{"compound": "Al(C₂H₅)Cl(ads) → AlCl(ads) + C₂H₅(ads) on Al-terminated ZrAl3-type ZrAl₃(110)", "method": "r2SCAN+rVV10//rev-vdW-DF2", "remark": "this method puts whole depositions too far uphill", "reaction energy relative to isolated adsorbed species, without coadsorbate interactions [eV]": 0.37}